First-principles data

compound & symmetry & case & theory & remark & energy relative to the C2/m ordering with 100% unlike pairs [meV per atom] \\
\hline
K4CdZnSn2 & C2/m & C2/m order with 33% unlike pairs & PBE0 & doubtful: it includes the strain energy of another functional's geometry & -2.577 \\
Mg3Pb3Cu4In4 & Cm & Cm order with 88% unlike pairs & PET-OMAD-S (machine-learned potential) & - & -0.161 \\
Rb$_4$CuAgP$_2$ & No. 12 & 33% unlike-species pairs, C2/m ordering & revPBE0 & doubtful: it includes the strain energy of another functional's geometry & 0.581 \\
Cs4MgCdSn2 & C2/m & C2/m order with 33% unlike pairs & PBEsol & - & 0.953 \\
RhCuF$_6$ & No. 8 & - & HSE06 & doubtful: it includes the strain energy of another functional's geometry & 93.94 \\